Simulation summary

Task: estimate the transition-state theory on r2SCAN on r2SCAN+rVV10 geometries result for one NH3 molecule in amorphous SiO2 of low density (remark: not checked against measurements; the glass is a bond-switching model; uncertain by an order of magnitude or more; a real film may be far more permeable; in some cells the top is approximate, as no saddle converged, or what the saddle joins is unconfirmed, or a lower path may be missing, or one of the path's saddles is unconfirmed, so the barrier may be too low).
Answer: base-10 logarithm of the dilute-gas permeability P in mol/(m s Pa) at 200 °C, median across 5 cells -15.5, base-10 logarithm of the dilute-gas permeability P in mol/(m s Pa) at 400 °C, median across 5 cells -15.1 and base-10 logarithm of the dilute-gas permeability P in mol/(m s Pa) at 900 °C, median across 5 cells -14.6